Task: estimate the PW91 result for neutral antisite lithium on the silicon sublattice (next to 3 Li and 4 Si) in Li2ZnSi3 [No. 8] (24-atom cell).
Answer: density of states within about 0.4 eV of the Fermi energy 0.228 states/eV per atom

Q: What does DFT (PBE) give for arsenic incorporated on the silicon sublattice in ordered TiSi0.5Ge0.5 [No. 12] (25% As)?
A: The density of states within about 0.4 eV of the Fermi energy is 0.616 states/eV per atom.

Task: estimate the DFT (r2SCAN) result for PtSeTe [No. 156] (remark: doubtful).
Answer: density of states within about 0.4 eV of the Fermi energy 0.260 states/eV per atom

Q: What does DFT (PBE) give for iron incorporated on the cobalt sublattice in B2 cobalt monosilicide (1 in 16)?
A: The density of states within about 0.4 eV of the Fermi energy is 0.588 states/eV per atom, the spin polarization near the Fermi level is -30.94 % and the maximum spin magnetic moment on a single atom is 1.079 μ_B.